Cs3LiGe4 (space group Pnma); r2SCAN; volumetric mass density 4.08 g/cc; E_compound − E_competing phases -26 meV atom⁻¹; E_coh 2.73 eV atom⁻¹
InMn2Li (space group Fm-3m, no. 225); r2SCAN; volumetric mass density 5.67 g/cc; E_compound − E_competing phases 98 meV atom⁻¹; E_coh 2.70 eV atom⁻¹; DOS(E_F) 0.18 per eV per atom
WHfBaO6 (space group P-1, no. 2); r2SCAN; volumetric mass density 7.32 g/cc; E_compound − E_competing phases 68 meV atom⁻¹; E_coh 6.83 eV atom⁻¹
Ti3MgO4 (space group R-3, no. 148); r2SCAN+U; volumetric mass density 4.43 g/cc; E_compound − E_competing phases 93 meV atom⁻¹
NiGe3 (space group P-1, no. 2); r2SCAN; volumetric mass density 6.37 g/cc; E_compound − E_competing phases 68 meV atom⁻¹; E_coh 4.14 eV atom⁻¹; DOS(E_F) 0.20 per eV per atom
ZrInN (space group R-3m, no. 166); r2SCAN; volumetric mass density 6.47 g/cc; E_compound − E_competing phases 176 meV atom⁻¹; E_coh 5.42 eV atom⁻¹; DOS(E_F) 0.32 per eV per atom
Y2Be2B2O10H4 (space group P21, no. 4); r2SCAN+rVV10; volumetric mass density 3.94 g/cc; E_compound − E_competing phases 29 meV atom⁻¹; E_coh 5.96 eV atom⁻¹
Mo2WMgSe6 (space group C2/c, no. 15); r2SCAN+rVV10; volumetric mass density 7.13 g/cc; E_compound − E_competing phases 87 meV atom⁻¹; E_coh 4.60 eV atom⁻¹